CoZnAl2 (P2_1/c), no spin by r²SCAN -> theoretical density 4.91 g/cm³, cohesive energy Ec 3.55 eV atom⁻¹, electronic DOS g(EF) 0.156 per eV per atom
Li2CrO3 (C2/c) by r²SCAN -> theoretical density 3.89 g/cm³, energy above the lowest-energy combination of other phases 45 meV per atom, cohesive energy Ec 4.76 eV atom⁻¹, electronic DOS g(EF) 0.39 per eV per atom
Ta9Ni2Os4C5 (I4/mmm) by r²SCAN -> theoretical density 16.40 g/cm³, cohesive energy Ec 8.08 eV atom⁻¹, electronic DOS g(EF) 0.38 per eV per atom
LiVH2 (P4/mmm), no spin by r²SCAN -> theoretical density 3.07 g/cm³, cohesive energy Ec 2.63 eV atom⁻¹, electronic DOS g(EF) 0.50 per eV per atom
Li2Ca6N9 (P-3m1) by GGA-PBE -> theoretical density 2.56 g/cm³, energy above the lowest-energy combination of other phases 13 meV per atom, cohesive energy Ec 4.23 eV atom⁻¹, electronic DOS g(EF) 0.38 per eV per atom
CsAu3P2H2 (P-3m1) by r2SCAN+rVV10 -> theoretical density 6.60 g/cm³, energy above the lowest-energy combination of other phases 10 meV per atom, cohesive energy Ec 3.24 eV atom⁻¹
ScHf2V2F15 (R3c) by r2SCAN+U -> theoretical density 4.13 g/cm³, energy above the lowest-energy combination of other phases 12 meV per atom
Fe3ICl5 (P31m) by r2SCAN+rVV10 -> theoretical density 3.72 g/cm³, energy above the lowest-energy combination of other phases 19 meV per atom, cohesive energy Ec 3.53 eV atom⁻¹
ScOBr (Pmmn) by vdW-DF3-opt2 -> theoretical density 3.88 g/cm³, energy above the lowest-energy combination of other phases -33 meV per atom
ScMoReOs (F-43m) by r²SCAN -> theoretical density 13.75 g/cm³, energy above the lowest-energy combination of other phases 125 meV per atom, cohesive energy Ec 6.51 eV atom⁻¹, electronic DOS g(EF) 0.213 per eV per atom
SrNi2Sn2 (I4/mmm) by r²SCAN -> theoretical density 6.83 g/cm³, energy above the lowest-energy combination of other phases 35 meV per atom, cohesive energy Ec 3.91 eV atom⁻¹, electronic DOS g(EF) 0.61 per eV per atom
SrPd2As2 (I4/mmm) by r²SCAN -> theoretical density 7.52 g/cm³, energy above the lowest-energy combination of other phases 1 meV per atom, cohesive energy Ec 3.99 eV atom⁻¹, electronic DOS g(EF) 0.37 per eV per atom
CsZr2Se6 (Immm) by r2SCAN+rVV10 -> theoretical density 5.49 g/cm³, energy above the lowest-energy combination of other phases -6 meV per atom, cohesive energy Ec 4.60 eV atom⁻¹, electronic DOS g(EF) 0.08 per eV per atom
HfZr2Si3O12 (Fddd) by r²SCAN -> theoretical density 5.40 g/cm³, energy above the lowest-energy combination of other phases 0 meV per atom, cohesive energy Ec 7.09 eV atom⁻¹
SmNi3Ge2 (P6/mmm) by GGA-PBE -> theoretical density 8.43 g/cm³, energy above the lowest-energy combination of other phases 87 meV per atom, electronic DOS g(EF) 1.01 per eV per atom
Na4CuMn5O10 (P-1) by r²SCAN -> theoretical density 4.62 g/cm³, energy above the lowest-energy combination of other phases 51 meV per atom, cohesive energy Ec 4.55 eV atom⁻¹